HISS gives a-Al2O3/a-InGaZn4O7 interface with a nearby oxygen vacancy (2.2 angstroms inside the InGaZn4O7 (amorphous) from interface 1) (remark: one site in one model; shallow levels aren't counted; a lower structure may be missing) an equilibrium trap charge state with EF at Ev of a-InGaZn4O7 of 2 e and an equilibrium defect charge in the n-type limit, EF = EC of amorphous InGaZn4O7 of 0.00 e.
r2SCAN meta-GGA predicts that V_Zn decorated with H near the a-HfO2/a-InGaZn4O7 interface (2.2 angstroms inside the InGaZn4O7 (amorphous) from interface 1) (remark: one site in one model; shallow levels aren't counted; the passivant doesn't stay bonded at the defect; the defect moves or rebonds away from this site; includes a wider rearrangement of the stack; its depth differs with its charge) has an equilibrium trap charge state with EF at Ev of a-InGaZn4O7 of 2 e and an equilibrium defect charge in the n-type limit, EF = EC of amorphous InGaZn4O7 of -1 e.